interstitial O atom close to the interface of amorphous HfO2 with single-layer MoS2, 0.1 Å into the monolayer MoS2 from interface 2, bonded to 3 Hf at charge +2, bonded to 3 Hf at charge -2 by HSE06+D3(BJ) (remark: one site in one model; a metastable level; includes a wider rearrangement of the stack; the defect moves or rebonds away from this site; this method missed its lab check) => transition level above valence band of amorphous HfO2 (+1/0) 1.01 eV, transition level below conduction band of amorphous HfO2 (+1/0) 4.55 eV
interstitial O near the a-HfO2/a-SiO2 interface, 4.0 Å into the amorphous SiO2 from interface 1, bonded to 2 O at charge +2, bonded to 3 Hf at charge -2 by r2SCAN (remark: one site in one model; one charge is only metastable; its depth differs with its charge; the same calculation in HSE06 missed its lab check) => transition level above valence band of amorphous HfO2 (+2/+1) -0.02 eV
V_O near the a-HfO2/1L-WSe2 interface, 2.0 Å into the amorphous HfO2 from interface 1, at a site bonded to 3 Hf by HSE06+D3(BJ) (remark: one site in one model; one charge is only metastable; the defect moves or rebonds away from this site; includes a wider rearrangement of the stack; a lower structure may be missing; this method missed its lab check) => transition level above valence band of amorphous HfO2 (+2/0) 4.20 eV, transition level below conduction band of amorphous HfO2 (+2/0) 1.36 eV
interstitial H near the a-HfO2/a-Al2O3 interface, 1.1 Å into the amorphous Al2O3 from interface 1, bonded to 1 O at charge +1, bonded to 1 Al + 1 Hf at charge -1 by TASK (remark: one site in one model; its depth differs with its charge; the same calculation in HSE06 missed its lab check) => transition level above valence band of amorphous HfO2 (+1/-1) 2.96 eV